MAX-phase Hf2AlC was studied in r²SCAN, where its heat of formation equals -0.80 eV atom⁻¹. the silver bismuth gallium selenide Ag2BiGaSe4 in P1, triclinic (P1-ordered) was studied in MS-PBEl (remark: doubtful: it includes the strain energy of another functional's geometry), where its heat of formation equals -0.18 eV atom⁻¹. HfZr2GeS8 in C222 was studied in MS1, where its heat of formation equals -1.12 eV atom⁻¹. XeN2O4F2 in P-1, triclinic was studied in DFT-LDA (remark: doubtful: it includes the strain energy of another functional's geometry), where its heat of formation equals -0.62 eV atom⁻¹. InAl3N2P2 in P3m1, trigonal was studied in RPA@r²SCAN, where its heat of formation equals -0.55 eV atom⁻¹. the cadmium lead sulfide Cd4PbS5 in R3m, rhombohedral was studied in WC (remark: doubtful: it includes the strain energy of another functional's geometry), where its heat of formation equals -0.56 eV atom⁻¹. Within r²SCAN, rutile iridium oxide (remark: doubtful) is found to have a heat of formation of -0.94 eV atom⁻¹. In experiments on IrO2 (P42/mnm), the formation enthalpy is -240.16 kJ/mol (298 K). Within DFT-LDA, Cr2NbVO8 in Pmmm is found to have a heat of formation of -2.64 eV atom⁻¹.